DFT results

With GGA-PBEsol, we obtain for antimony substituting for selenium (site 2 of 3) in a sheet of Pt1 S1 Se1 (1 in 9) a substitution energy of 1.1 eV.
Calculations on Pb substituting for Zn in ZnAl2O4 spinel [Fd-3m] (1 in 4) with MS0 (remark: doubtful: it includes the strain energy of another functional's geometry) yield a substitution energy of 4.0 eV.
With GGA-PBEsol, we obtain for gallium substituting for aluminum (site 5 of 5) in Al5 P4 Sb1 [Cm] (1 in 25) a substitution energy of 0.2 eV.
With GGA-PBEsol, we obtain for iodine substituting for tellurium in Cu2 Mg1 Sn1 Te4 [P4̄2m] (1 in 16) a substitution energy of -0.1 eV.
Calculations on Cd substituting for Zn in ZnO2 [Pa-3] (1 in 16) with DFT-LDA (remark: doubtful: it includes the strain energy of another functional's geometry) yield a substitution energy of 1.3 eV.
With PET-MAD-S 1.6 (machine-learned potential), we obtain for niobium substituting for tantalum in Mo2 Ta1 V1 W4 [P4̄m2] (1 in 4) a substitution energy of 0.1 eV.
Calculations on bismuth substituting for tin (site 1 of 4) in Ag11 Ni1 Sn4 [Pmm2] (1 in 8) with MACE-MPA-0 (machine-learned potential) yield a substitution energy of 0.3 eV.
Calculations on Hg substituting for Cu in CaCu2O4 [Pmna] (1 in 8) with GGA-PBEsol (remark: doubtful: two programs disagree under PBEsol) yield a substitution energy of 1.8 eV.
With r2SCAN meta-GGA, we obtain for germanium substituting for niobium in WC-type NbN [P6̄m2] (1 in 18) a substitution energy of 5.1 eV.
Calculations on silver substituting for platinum in Al1 Bi1 Pt2 Zr2 [Fdd2] (1 in 8) with r²SCAN+rVV10 yield a substitution energy of 3.4 eV.
With PET-OMat-S (machine-learned potential), we obtain for tungsten substituting for tantalum (14-fold site) in Al6 Mn1 Ta6 [R3̄m] (1 in 24) (remark: not the ground state) a substitution energy of 0.3 eV.
Calculations on manganese substituting for nickel (next to 6 Co, 4 Cr and 2 Ni) in Co3 Cr2 Ni3 [Pmmm] (1 in 12) with GGA-PBEsol (remark: doubtful) yield a substitution energy of -0.1 eV.